Simulation summary

NaAgPbCdCl6 in R3 | r2SCAN | static permittivity 11.0